compound; symmetry; case; method; remark; result
CdGa2SnAs4; I-42m; -; r2SCAN; -; net magnetic moment μ 0.00 Bohr magnetons per atom
Ti2Si; I4/mcm; single zinc impurity atom; r2SCAN; -; "dilute heat of solution of Zn -0.10 eV; enthalpy of solution of Zn at saturation 0.44 eV; change in supercell volume due to one Zn atom 2.5 Å^3"
AlZr3N2; P6_3/mmc; -; r2SCAN+rVV10; the magnetic order is undecided; net magnetic moment μ 0.07 Bohr magnetons per atom
BaHf4S8; R-3m; neutral S monovacancy; r2SCAN+rVV10 with the RPA's correction; -; RPA-corrected sulfur vacancy formation energy 4.42 eV
Pd2TlTe; Pmma; -; r2SCAN+rVV10; -; "crystal density 10.64 g cm⁻³; energy above the lowest-energy combination of other phases 15 meV per atom; cohesive energy 3.74 eV/atom; density of states at the Fermi energy 0.44 per eV per atom"
zinc tungstate (ZnWO4); P2/c; -; HSE06; -; "calculated smallest direct band-gap energy Eg,dir 4.42 eV; calculated band gap with SOC 4.38 eV"
Ag4SnSe4; Cmcm; -; r2SCAN+rVV10; -; cell volume per atom 25.1 A^3/atom
CeInSb2; C222_1; -; r2SCAN+rVV10; -; cell volume per atom 28.6 A^3/atom